amorphous SiO2 with 4.1 OH/nm², reaction EtOH → OEt* + H* (by O-H scission, opening one of the surface's Si-O bonds; EtOH = ethanol), A = 1.45 nm², P = 10 Pa; transition-state theory on r²SCAN+rVV10 (remark: this method missed its lab check on sticking probabilities; a lower path may exist; one patch of a glass that a learned potential made; the product can fall back, so it assumes a further step that takes 1 s; the slab has a lower form; with estimated vibrations); log10(r_net / s⁻¹) per site at 150 °C, competing reactions neglected -4.1; log10(r_net / s⁻¹) per site at 250 °C, competing reactions neglected -4.8; log10(r_net / s⁻¹) per site at 350 °C, competing reactions neglected -6.1; log10(r_net / s⁻¹) per site at 450 °C, competing reactions neglected -7.1
bare copper(111), reaction HfCp(NMe2)3 → Hf(C5H5)(NMe2)2* + NMe2* (HfCp(NMe2)3 = (cyclopentadienyl)tris(dimethylamido)hafnium) at a full inhibitor layer of hexanethiol (bound by HexSH → C6H13S* + ½ H2; 6.1 per nm²), A = 1.48 nm², P = 10 Pa; transition-state theory on r²SCAN+rVV10 (remark: not checked against measurements; a surface atom is drawn up, over an unknown barrier; from a constrained structure, not a true saddle; its electronic state is in doubt; the final products' energy is unknown; with estimated vibrations); log10(r_net / s⁻¹) per site at 150 °C, competing reactions neglected -51.4; log10(r_net / s⁻¹) per site at 250 °C, competing reactions neglected -42.6; log10(r_net / s⁻¹) per site at 350 °C, competing reactions neglected -36.6
bare tungsten(110), reaction MoO2Cl2 → MoO2Cl* + Cl* at a full inhibitor layer of butanal (bound by butanal → C4H7O* + ½ H2; 4.0 per nm²), less one molecule per cell,, A = 1.48 nm², P = 10 Pa; transition-state theory on rev-vdW-DF2//r²SCAN+rVV10 (remark: not checked against measurements; an unconfirmed saddle; the product can fall back, so it assumes a further step that takes 1 s; with estimated vibrations); log10(r_net / s⁻¹) per site at 250 °C, competing reactions neglected -0.6; log10(r_net / s⁻¹) per site at 400 °C, competing reactions neglected -0.5; log10(r_net / s⁻¹) per site at 550 °C, competing reactions neglected -0.4
amorphous Si3N4, surface groups: 4.3 NH2/nm² + 4.3 NH/nm², reaction NH2* + ethanedithiol → C2H5S2* + NH3 (ethanedithiol = 1,2-ethanedithiol), A = 1.16 nm², P = 10 Pa; transition-state theory on rev-vdW-DF2//r²SCAN+rVV10 (remark: this method missed its lab check on sticking probabilities; a higher saddle may lie on the way; its edge-sharing tetrahedra may be unusually reactive; one patch of a glass that a learned potential made; the saddle covers only part of the step; the slab has a lower form); log10(r_net / s⁻¹) per site at 150 °C, competing reactions neglected -4.0; log10(r_net / s⁻¹) per site at 250 °C, competing reactions neglected -3.5; log10(r_net / s⁻¹) per site at 350 °C, competing reactions neglected -3.2; log10(r_net / s⁻¹) per site at 450 °C, competing reactions neglected -2.9